When Y–O bond cleavage in Y(OH)F(H₂O)-OY(OH)₂(H₂O) (a cluster model of Y₂O₃) by HF₂⁻ in aqueous solution (plus 3 explicit H2O, etchant conc. 1 M, route beginning with attachment of the incoming group to the metal) is calculated with ωB97M-V/SMD//B3LYP-D4 (remark: this method missed its lab check; includes the metal's uptake of water; the metal may hold too few waters; forms with a further bridge, which can be much lower, were left out), the electronic energy of the third transition state relative to the separated reactants (Y-O forms and Y-O breaks) is -176.0 kJ/mol.

When the oxidative attack of H₂O₂ on the Ga–As bond of the Ga(OH)₂(H₂O)–AsH₂ cluster model of GaAs in water (cluster-continuum, 1 added explicit waters, etchant at 1 M, stepwise oxidative path) is calculated with ωB97M-V/SMD//B3LYP-D4 (remark: this method missed its lab check; probably too high, as this functional overestimates saddles with a long O-O bond; includes the metal's uptake of water; the metal may hold too few waters), the electronic energy of the third transition state relative to the separated reactants (As-O forms, Ga-As breaks, O-O breaks and H transfer) is 64.7 kJ/mol.

We ran ωB97M-V/SMD//B3LYP-D4 on the aqueous oxidation of the Ge-Si bond of Ge(SiH3)F2-SiH3 (a cluster model of SiGe) by HO2⁻ (3 further explicit waters, etchant at 1 mol/L, multistep oxidation) (remark: this method missed its lab check; no saddle was found, so a constrained structure stands in for it) and found that its ΔE(TS3, Ge–Si cleavage) relative to isolated reactants is -65.2 kJ/mol.